First-principles data

We ran r2SCAN+rVV10 on an ultrathin sheet of trigonal Re2CoO8 (space group No. 164) (2 layers) and found that its mean distance to the closest neighbouring atom is 1.759 Å, its geometric thickness (center to center of the outermost atoms) is 12.93 Å and its mean interlayer d-spacing is 6.045 Å. When the (11-20) facet of hexagonal CsBr (space group No. 194) (12.4 Å film) is calculated with HSE06 hybrid DFT, the mean distance to the closest neighbouring atom is 3.550 Å, the film thickness measured between the outermost atomic centers is 9.829 Å and the minimum atomic pair distance r_min is 3.444 Å. We ran r2SCAN meta-GGA on the (11-20) facet of hexagonal AuAgNa2Te2 (space group No. 187) (7.0 Å film) and found that its mean distance to the closest neighbouring atom is 2.779 Å, its film thickness measured between the outermost atomic centers is 5.261 Å and its minimum atomic pair distance r_min is 2.603 Å. We ran r2SCAN meta-GGA on the (001) facet of tetragonal Ni8Sb (space group No. 139) (7.2 Å film) and found that its mean distance to the closest neighbouring atom is 2.412 Å, its film thickness measured between the outermost atomic centers is 6.169 Å and its minimum atomic pair distance r_min is 2.379 Å. When the (110) surface of Pd5CuIn4 (space group P4/mmm) (6.8 Å film) is calculated with r2SCAN meta-GGA, the mean distance to the closest neighbouring atom is 2.700 Å, the film thickness measured between the outermost atomic centers is 4.989 Å and the minimum atomic pair distance r_min is 2.576 Å. When the (11-20) facet of hexagonal SnTi4N2O (space group No. 187) (6.1 Å film) is calculated with r2SCAN meta-GGA, the mean distance to the closest neighbouring atom is 2.122 Å, the film thickness measured between the outermost atomic centers is 5.423 Å and the minimum atomic pair distance r_min is 1.949 Å. When the (100) facet of tetragonal AuRb3I2 (space group No. 139) (5.1 Å film) is calculated with HSE06 hybrid DFT, the mean distance to the closest neighbouring atom is 3.486 Å, the film thickness measured between the outermost atomic centers is 2.791 Å and the minimum atomic pair distance r_min is 3.409 Å. When the (111) facet of cubic Bi3Ba (space group No. 221) (11.7 Å film) is calculated with r2SCAN meta-GGA, the mean distance to the closest neighbouring atom is 3.372 Å, the film thickness measured between the outermost atomic centers is 9.547 Å and the minimum atomic pair distance r_min is 3.219 Å. We ran HSE06+D3 on an ultrathin sheet of monoclinic Ga5InSe5S (space group No. 8) (1 layer) and found that its mean distance to the closest neighbouring atom is 2.439 Å, its geometric thickness (center to center of the outermost atoms) is 4.967 Å, its lattice parameter a is 3.776 Å and its b is 19.62 Å. When the (100) surface of CaTiIr2Ge (space group I-4m2) (4.0 Å film) is calculated with r2SCAN meta-GGA, the mean distance to the closest neighbouring atom is 2.512 Å, the film thickness measured between the outermost atomic centers is 2.117 Å and the minimum atomic pair distance r_min is 2.393 Å. When the (10-10) surface of LaPd2Ga (space group P63/mmc) (3.8 Å film) is calculated with r2SCAN meta-GGA, the mean distance to the closest neighbouring atom is 2.615 Å, the film thickness measured between the outermost atomic centers is 2.531 Å and the minimum atomic pair distance r_min is 2.610 Å. We ran r2SCAN meta-GGA on the (10-10) surface of Ti6Bi2P (space group P-62m) (6.3 Å film) and found that its mean distance to the closest neighbouring atom is 2.576 Å, its film thickness measured between the outermost atomic centers is 4.509 Å and its minimum atomic pair distance r_min is 2.458 Å. We ran rVV10 on an ultrathin sheet of monoclinic Sn2CaBr6 (space group No. 12) (2 layers) and found that its mean distance to the closest neighbouring atom is 2.953 Å, its geometric thickness (center to center of the outermost atoms) is 9.691 Å and its mean interlayer d-spacing is 6.218 Å. When the (10-10) facet of rhombohedral ZnSc3N (space group No. 167) (5.3 Å film) is calculated with r2SCAN meta-GGA, the mean distance to the closest neighbouring atom is 2.200 Å, the film thickness measured between the outermost atomic centers is 4.996 Å and the minimum atomic pair distance r_min is 1.933 Å. When the (100) surface of GdPt2Ge2 (space group P4/nmm) (6.4 Å film) is calculated with DFT (PBEsol), the mean distance to the closest neighbouring atom is 2.579 Å, the film thickness measured between the outermost atomic centers is 4.783 Å and the minimum atomic pair distance r_min is 2.421 Å. We ran DFT (PBEsol) on a slab model of the (11-20) surface of InCdPSe (about 8 Å thick (on the ordered crystal's own axes), with As for the outermost P) and found that its mean distance to the closest neighbouring atom is 2.554 Å, its geometric thickness (center to center of the outermost atoms) is 7.030 Å and its substituent–host NN distance in the slab is 2.572 Å.